Computed values

Ag₃Te (space group Pm3̄m), Au incorporated on the Ag sublattice (Au_Ag), 1 out of 24 by r2SCAN+SOC (remark: doubtful: it includes the strain energy of another functional's geometry) => substitution energy 0.18 eV
La₄PtSeS₂ (space group P2/m), Br incorporated on the S sublattice (Br_S) (site 1 of 2), 1 out of 8 by vdW-DF-C09 (remark: doubtful: it includes the strain energy of another functional's geometry) => substitution energy 1.26 eV
Sn3Si11C2 (space group P3m1), Ge substituting for Sn (site 1 of 3), 1 in 9 by N12 (remark: doubtful: it includes the strain energy of another functional's geometry) => substitution energy -0.89 eV
Ru₅Pt (space group P6̄2m), Au incorporated on the Ru sublattice (Au_Ru) (next to 3 Pt and 9 Ru), 1 out of 30 by optPBE-vdW (remark: doubtful: it includes the strain energy of another functional's geometry) => substitution energy 1.49 eV
Cs₄Au₃Ag (space group Pmm2), Zn incorporated on the Ag sublattice (Zn_Ag), 1 out of 4 by r2SCAN+rVV10 (remark: doubtful: it includes the strain energy of another functional's geometry) => substitution energy -0.11 eV
Sn₂GeSi₃N₈ (space group C2/m), In incorporated on the Si sublattice (In_Si) (6-fold site), 1 out of 6 by SevenNet-0 (machine-learned potential) => substitution energy 2.83 eV
PtGaGe (space group F-43m), Cu substituting for Pt, 1 in 8 by DFT-PBEsol => substitution energy 1.41 eV
PtPdTe₂Se₂ (space group Pc), I incorporated on the Te sublattice (I_Te) (next to 1 Pd, 2 Pt and 1 Se), 1 out of 8 by SCAN+rVV10 (remark: doubtful: it includes the strain energy of another functional's geometry) => substitution energy 0.62 eV
chalcopyrite silver gallium diselenide (space group I4̄2d), I incorporated on the Se sublattice (I_Se), 1 out of 16 by DFT-HSE06 (remark: doubtful: it includes the strain energy of another functional's geometry) => substitution energy 1.75 eV
Sr₂SbBr (space group R3̄m), Se incorporated on the Sb sublattice (Se_Sb), 1 out of 7 by PET-OMat-S (machine-learned potential) => substitution energy -1.48 eV
Ba₃ScZr₂O₉ (space group P3̄m1), K incorporated on the Ba sublattice (K_Ba) (site 2 of 2), 1 out of 6 by rev-vdW-DF2 (remark: doubtful: it includes the strain energy of another functional's geometry) => substitution energy 4.46 eV
Zr₇Te (space group Fm3̄m), Br incorporated on the Te sublattice (Br_Te), 1 out of 4 by PET-MAD-S 1.6 (machine-learned potential) => substitution energy 2.01 eV